Computed values

Calculations on Sb substituting for Se (site 1 of 2) in Cd5S3Se2 in R3m (12.5% Sb) with PBEsol (remark: doubtful: the moment doesn't fit the electron count, so bands are partly filled on this k-mesh) yield a cell spin magnetic moment of 0.556 μB and a max. atomic spin moment m$_{s}$ of 0.122 μB.
With LDA, we obtain for a neutral Ge vacancy (site 2 of 3) in Ge3Si3N8 in Pm (28-atom cell) (remark: doubtful: the moment doesn't fit the electron count, so bands are partly filled on this k-mesh) a cell spin magnetic moment of 2.978 μB and a max. atomic spin moment m$_{s}$ of 0.588 μB.